Formula	System	Method	Remark	Thermodynamic threshold (T = 0 K) [eV]
gas-phase dissociative electron attachment e⁻ + nPrOH → CH3CH2CH2O⁻ + H	parent molecule: 1-propanol	PBE0-D3(BJ)//ωB97X-D3(BJ)	not checked against measurements	2.64
gas-phase dissociative ionization e⁻ + GeF(dmamp) → GeF + dmamp⁺ (rearranged) + 2 e⁻	dmamp: 1-dimethylamino-2-methyl-2-propoxo	r2SCAN-D4//ωB97X-D3(BJ)	not checked against measurements	9.47
the gas-phase dissociative electron attachment e⁻ + hmds → (CH3)3SiN + SiMe3⁻	parent molecule: bis(trimethylsilyl)aminyl radical	CCSD(T)//ωB97X-D3(BJ)	not checked against measurements	3.49
Cl atom elimination from WHCl2 upon gas-phase electron capture to leave the WHCl⁻ anion	-	ωB97M-V//ωB97X-D3(BJ)	not checked against measurements	3.17
gas-phase dissociative electron attachment e⁻ + InMe2(OtBu) → InMe2⁻ + OtBu	-	PBE0-D3(BJ)//ωB97X-D3(BJ)	not checked against measurements	2.13
electron-induced dipolar dissociation (DD) of an isolated Cu(OH) molecule into Cu⁺ and [OH]⁻	-	CCSD(T)//ωB97X-D3(BJ)	not checked against measurements	9.21
gas-phase dissociative ionization e⁻ + Rh(thd) → Rh⁺ + thd + 2 e⁻	thd: 2,2,6,6-tetramethyl-3,5-heptanedionato	r2SCAN-D4//ωB97X-D3(BJ)	not checked against measurements; a ground state's spin is unsure; an atom's spin-orbit lowering may be too small	11.18
gas-phase dissociative ionization e⁻ + Si(nPr)Cl → Si(nPr) + Cl⁺ + 2 e⁻	-	r2SCAN-D4//ωB97X-D3(BJ)	not checked against measurements	17.52
gas-phase ion-pair formation e⁻ + Sc(vinyl)Cl2 → Sc(vinyl)Cl⁺ + Cl⁻ + e⁻	-	r2SCAN-D4//ωB97X-D3(BJ)	not checked against measurements	7.98
H atom elimination from CF3CHFCHF2 upon gas-phase electron capture to leave the CHF2CFCF3⁻ anion	parent molecule: 1,1,1,2,3,3-hexafluoropropane	r2SCAN-D4//ωB97X-D3(BJ)	not checked against measurements	1.89
gas-phase dissociative electron attachment e⁻ + SiF3(NEtMe) → SiF2(NEtMe)⁻ + F	-	B2GP-PLYP-D3(BJ)//ωB97X-D3(BJ)	not checked against measurements	5.25
the gas-phase ion-pair formation e⁻ + OPh → Ph⁺ + O⁻ + e⁻	parent molecule: phenoxyl radical	B2GP-PLYP-D3(BJ)//ωB97X-D3(BJ)	not checked against measurements; spin-contaminated	11.99
the gas-phase dissociative ionization e⁻ + Zr(SiMe3)Cl3 → ZrCl3 + SiMe3⁺ + 2 e⁻	-	r2SCAN-D4//ωB97X-D3(BJ)	not checked against measurements	8.55
gas-phase ion-pair formation e⁻ + ZnH(NEt2) → Zn(NEt2)⁺ + H⁻ + e⁻	-	CCSD(T)//ωB97X-D3(BJ)	not checked against measurements	10.05
reaction NiCl2(OH2)(g) + e⁻ → NiCl(OH2)⁺(g) + Cl(g) + 2e⁻	-	r2SCAN-D4//ωB97X-D3(BJ)	not checked against measurements; an electronic state is unsure	11.44
gas-phase ion-pair formation e⁻ + MoO(OMe)2 → MoO(OMe)⁻ + OCH3⁺ (rearranged) + e⁻	-	r2SCAN-D4//ωB97X-D3(BJ)	not checked against measurements; a ground state's spin is unsure	10.32
gas-phase ion-pair formation e⁻ + RuEt(CO)2 → RuEt(CO)⁻ + CO⁺ + e⁻	-	PBE0-D3(BJ)//ωB97X-D3(BJ)	not checked against measurements; a ground state's spin is unsure	15.23
dissociation of an isolated CHFBr molecule into CHBr and F⁻ upon capture of a free electron	-	r2SCAN-D4//ωB97X-D3(BJ)	not checked against measurements; a ground state's spin is unsure	1.68
gas-phase dissociative ionization e⁻ + BHEt → BH⁺ + C2H5 + 2 e⁻	-	r2SCAN-D4//ωB97X-D3(BJ)	not checked against measurements	13.09
gas-phase dissociative ionization e⁻ + Ni(MeCp)H → Ni(MeCp)⁺ + H + 2 e⁻	-	r2SCAN-D4//ωB97X-D3(BJ)	not checked against measurements; a ground state's spin is unsure	9.57
the gas-phase dissociative ionization e⁻ + HfI(NMe2)2 → Hf(NMe2)2⁺ + I + 2 e⁻	-	ωB97M-V//ωB97X-D3(BJ)	not checked against measurements	9.46
gas-phase dissociative ionization e⁻ + PhNHMe → C6H6N⁺ (SMILES [NH]c1ccccc1) + CH3 + 2 e⁻	parent molecule: N-methylaniline	ωB97M-V//ωB97X-D3(BJ)	-	11.07
the gas-phase dissociative ionization e⁻ + GeCl2(PMe3) → GeCl(PMe3) + Cl⁺ + 2 e⁻	-	B2GP-PLYP-D3(BJ)//ωB97X-D3(BJ)	not checked against measurements	16.85
TaCl5⁻ formation from gaseous TaCl5(OH2) by electron-induced dipolar dissociation with loss of H2O⁺	-	B2GP-PLYP-D3(BJ)//ωB97X-D3(BJ)	not checked against measurements	10.74